Simulation summary

monoclinic HfO2(-111) after fluorination to a coverage of 18.3 F/nm², one impact of a neutral 15 eV Ar atom, incident along the normal, on a line that passes 1.14 Å from F 1.0 Å above the top and 1.30 Å from Hf 0.5 Å below the top, slab at 0 K
functional: r²SCAN molecular dynamics
remark: not checked against measurements; one trajectory, not a mean
number of the slab's bonds left broken (between the atoms that remain, after relaxing): 1
number of new bonds in the slab (between the atoms that remain, after relaxing): 0.00

bare W(100), one impact of a neutral 25 eV He atom, incident along the normal, on a line that passes 0.53 Å from W at the top and 1.73 Å from W 1.5 Å below the top, slab at 0 K
functional: r²SCAN molecular dynamics
remark: not checked against measurements; one trajectory, not a mean
no. of slab bonds still broken at the end: 0.00

Si(100)-2×1 fully covered by H-Si-Si-H dimers, one impact of a neutral 25 eV Ar atom, incident along the normal, on a line that passes 0.35 Å from H 1.4 Å above the top and 0.28 Å from Si at the top, slab at 0 K
functional: r²SCAN molecular dynamics
remark: not checked against measurements; a longer run might end differently; one trajectory, not a mean
number of the slab's bonds left broken (between the atoms that remain, after relaxing): 2
number of new bonds in the slab (between the atoms that remain, after relaxing): 2